DFT results

* CoNiTa2Ti4 (P4/mmm): vdW-DF2 (remark: doubtful: it includes the strain energy of another functional's geometry) mixing enthalpy with respect to P4/mmm Ti2TaNi and P4/mmm Ti2TaCo -1.124 meV/atom